{"formula": "hydroxylated monoclinic HfO2(-111), with 2.3 terminal OH and 2.3 bridging OH per nm²", "case": "band of the antisymmetric Mo-C stretch of C bonded to Mo and O (mixed with the skeletal bend at Hf bonded to seven O; the higher in wavenumber of 2 such; 2 modes per cell) at the reacting site after the step Mo(CO)6 → Mo(CO)5* + CO, 1.3 nm² cell", "xc": "DFT-PBEsol", "remark": "not checked against measurements; the product may have lower forms", "infrared intensity per cell for polarization perpendicular to the surface [km/mol]": 3.3}
{"formula": "amorphous Al2O3 on amorphous InGaZnO4", "case": "Zn atom (bonded to 4 O at 1.91 to 2.10 Å; 1.8 Å into the amorphous InGaZnO4 from the interface) in a stack", "xc": "r²SCAN ΔSCF on HSE06 geometries", "remark": "atoms' shifts narrowly missed their lab check; one small model of the interface", "Zn 2p chemical shift from the average binding energy in the bulk-like region of the amorphous InGaZnO4 [eV]": 0.27}
{"formula": "adsorbate-free Ru(0001)", "case": "band of the antisymmetric B-Cl stretch of Cl bonded to B and Ru (mixed with the Ru-B stretch of B bonded to two Cl and three Ru; one mode per cell) at the reacting site after the step BCl3 → BCl2* + Cl*, simulation cell of 1.0 nm²", "xc": "DFT-PBEsol", "remark": "the product may have lower forms", "mean bond distance of the stretching bonds [Å]": 1.875}
{"formula": "clean molybdenum (110) surface", "case": "bis(acetylacetonato)dioxomolybdenum adsorbed on a full inhibitor layer of bis(dimethylamino)dimethylsilane (bound by SiMe2(NMe2)2 → SiC6H17N2* + ½ H2; 2.0 per nm²), less one molecule per cell,, supercell area of 1.54 nm²", "xc": "r²SCAN+rVV10", "nearest-neighbour distance from the molecule's O to surface Mo [Å]": 2.07, "Δz of the precursor's Mo from the undisturbed layer's top heavy atom, positive above it [Å]": -2.2, "Bader net charge of the adsorbate [e]": -2.25}
{"formula": "amorphous In-Ga-Zn-O (In:Ga:Zn = 1:3:6)", "case": "Zn atom (neighbours O at 1.82, 1.91 and 1.94 Å; nearest metal Zn at 2.87 Å; 2.49 Å from the defect) at interstitial H (charge +1; as a hydroxyl; nearest metals Zn at 2.4 Å, Zn at 2.5 Å, Zn at 2.5 Å, Zn at 2.6 Å and Ga at 2.8 Å)", "xc": "r²SCAN ΔSCF", "remark": "not checked against measurements; a learned potential made the glass; without the cell's charged background, about 0.2 eV higher per unit of positive charge", "ΔBE(Zn 2p) relative to the Zn mean in the defect-free film [eV]": 1.15}
{"formula": "the gas-phase reaction SbCl2(OEt) → SbCl2 + OEt", "xc": "CCSD(T)//PBE0-D3(BJ)", "remark": "not checked against measurements", "bond dissociation enthalpy (BDE) at 298 K [kJ mol⁻¹]": 312.2}
{"formula": "tantalum(V) nitride", "sg": "Cmcm", "case": "Si_i", "xc": "DD-RSH-CAM", "shortest Si–N bond length, q = +4 [Å]": 1.70}
{"formula": "clean AlN (10-10)", "case": "reaction Zn (adatom) + Al (top layer) → Zn (top layer) + Al (adatom) (incorporation of an adatom), surface supercell of 1.23 nm²", "xc": "r²SCAN+rVV10", "average distance from the Zn adatom to its bonded host neighbors [Å]": 2.63, "average bond length between Zn in the topmost layer and the host atoms [Å]": 1.94}
{"formula": "rhodium metal", "sg": "Fm-3m", "case": "random substitution of rhodium by phosphorus, c = 5.8/100 per lattice site, no phonons, direction-averaged", "xc": "LDA + Kubo-Greenwood on PBEsol geometries", "remark": "not checked against measurements", "ρ0 [μΩ-cm]": 24.4, "specific residual resistivity of the defects ρ0/c [μΩ cm per % of sites]": 4.2}
{"formula": "niobium mononitride", "sg": "P-6m2", "case": "H at a vacancy trap on the N sublattice, H adjacent to 6 Nb and 2 N, including the cost of creating the N vacancy, relative to gas-phase H2 and pure nitrogen", "xc": "RPBE on rescaled r²SCAN geometries", "remark": "not checked against measurements", "energy of solution ΔE_sol (ZPE not included) [eV]": 4.07, "energy of dissolution (r2SCAN ZPVE included) [eV]": 4.07}
{"formula": "amorphous Si3N4 with 4.3×10¹⁴ cm⁻² NH2 and 4.3×10¹⁴ cm⁻² NH", "case": "reaction N-H* + Hf(NO3)4 → N-Hf(NO3)3* + HNO3 at a full inhibitor layer of acetic acid (bound by AcOH + NH2* → C2H3O2* + NH3; 4.3 per nm²), less one molecule per cell,, in-plane cell area 1.16 nm², pressure of the gas 10 Pa", "xc": "transition-state theory on HSE06-D3(BJ)//r²SCAN+rVV10", "remark": "not checked against measurements; its edge-sharing tetrahedra may be unusually reactive; one patch of a glass that a learned potential made; the slab has a lower form; with estimated vibrations", "Arrhenius activation energy of the reaction from the adsorbed state at 250 °C [eV]": 1.35, "log10 k_fwd (k_fwd in s⁻¹, adsorbed reactant) at 250 °C": 0.1, "log10(k_rev/s⁻¹) at 250 °C": 4.2, "decadic logarithm of the reaction probability per incident molecule at 250 °C": -9.4}
{"formula": "single Ti adatom on the W(110) surface", "xc": "r²SCAN+rVV10", "remark": "this method missed its lab check on barriers", "lowest hopping diffusion barrier [eV]": 0.493}
{"formula": "amorphous In-Ga-Zn-O (In:Ga:Zn = 4:2:3)", "case": "O atom (bonded to 3 In and 1 Ga; 3.08 Å from the defect) at an O vacancy holding one H (charge -1; as H on metal; the missing O was bonded to 2 In and 2 Zn; nearest metals In at 2.1 Å, Zn at 2.2 Å, Zn at 2.3 Å, In at 2.4 Å and In at 2.8 Å)", "xc": "DFT (r2SCAN)", "remark": "not checked against measurements; a learned potential made the glass; it may ionize in a larger cell; metals trap two of the electrons, and in HSE06 such forms are almost never as stable as charge +1; without the cell's charged background, about 0.2 eV higher per unit of positive charge; with the core hole its sign may differ", "initial-state O 1s core-level binding energy shift relative to the O average in the defect-free film [eV]": 0.43, "initial-state contribution to the O 1s binding energy shift, referenced to the same atom with no defect present [eV]": 0.07}
{"formula": "silanol-terminated SiO2 (α-cristobalite, (101) face) with 4.9 single ≡Si–OH sites per nm²", "case": "O atom (bonded to C and Ta; one of 5 alike) of intact adsorbed Ta(OEt)5, surface coverage 0.61 nm⁻²", "xc": "r²SCAN ΔSCF on r²SCAN+rVV10 geometries", "remark": "not checked against measurements", "core-level O 1s binding-energy shift (relative to O bonded to C and Ta in gaseous Ta(OEt)5) [eV]": -0.30, "initial-state part of the O 1s shift (relative to O bonded to C and Ta in gaseous Ta(OEt)5) [eV]": 0.40, "final-state (screening) part of the O 1s shift (relative to O bonded to C and Ta in gaseous Ta(OEt)5) [eV]": -0.70}
{"formula": "bare RuAl(110) surface", "case": "surface Al atom (bonded to 6 Ru and 4 Al, and to Al of the adsorbate; 0.1 Å below the adsorbate-free surface's top heavy atom) beside intact adsorbed AlCl3, surface coverage 1.00 nm⁻²", "xc": "r²SCAN on r²SCAN+rVV10 geometries", "remark": "at best metastable, as a reacted form is lower", "Bader atomic charge q(Al) in the electronic ground state [e]": 1.84, "q_Bader(Al) with the core hole (hole charge included) [e]": 0.22}
{"formula": "gaseous tris(dimethylamido)gallium (Ga(NMe2)3)", "case": "Ga atom (bonded to 3 N), isolated molecule", "xc": "PBEsol ΔSCF on r²SCAN+rVV10 geometries", "remark": "its lab check passed, but lacked some of these elements", "ΔEB(Ga 2p3/2) with Ga bonded to 3 C in gas-phase GaMe3 as zero [eV]": -0.59}